1. RhNiAgAl3 (space group No. 38): r2SCAN density of electronic states g(E) within roughly 0.2 eV on either side of the Fermi level 0.343 states/eV per atom
2. HfGeO4 (space group Cm): LDA+U (remark: doubtful) hole eff. mass (directional harmonic avg.) 7.513 m₀
3. KO2I (space group No. 15): HSEsol onset energy of strong light absorption (abs. coeff. 10/μm) 3.427 eV, R at 589 nm 11.58 %, refractive index at 589 nm 2.032, extinction coefficient k at 589 nm 0.000, refractive index at 193 nm 1.625, extinction coefficient k at 193 nm 0.684
4. MgIn2SnO6 (space group No. 187): r2SCAN average volume per atom 12.7 Å3/atom
5. HfTi3Mo2Ge4 (space group No. 38): PBEsol density of electronic states g(E) within roughly 0.2 eV on either side of the Fermi level 0.367 states/eV per atom
6. LiGeNO (space group No. 59): RPA@r2SCAN (remark: doubtful: it includes the strain energy of another functional's geometry) formation energy -1.13 eV/atom
7. SnSi3O8 (space group No. 5), (001) plane strained biaxially by +1.5%: PBEsol (remark: without LO-TO splitting) top zone-centre optical mode 1171 cm-1
8. Ga2Al3N5 (space group No. 12): PBEsol (remark: doubtful) hole eff. mass (directional harmonic avg.) 0.693 m₀
9. cubic tantalum carbide, uniaxial strain ∥ [110]: +1.6%: r2SCAN density of electronic states g(E) within roughly 0.2 eV on either side of the Fermi level 0.299 states/eV per atom, Fermi-surface average of vF 10.01 10⁵ m/s, total energy per atom referenced to zero strain 4.670 meV atom⁻¹, σ (uniaxial, tension positive) 8.412 GPa
10. Ti5In4Ga (space group P4/mmm), -1.5% uniaxial strain along [110]: r2SCAN unit cell dimension a 2.931 Å, c 21.14 Å, density 7.026 g cm⁻³, mean nearest-neighbor separation 2.878 Å, shortest Ti–X distance (X in the first shell) 2.754 Å, distance from titanium to the furthest atom in its first coordination sphere 3.049 Å
11. C12H14N4O2 (space group No. 14), 3 GPa: r2SCAN+D3(BJ) CBM effective mass 2.06 m₀
12. Ru2SiGe (space group No. 164): optPBE-vdW density of electronic states g(E) within roughly 0.4 eV on either side of the Fermi level 0.251 states/eV per atom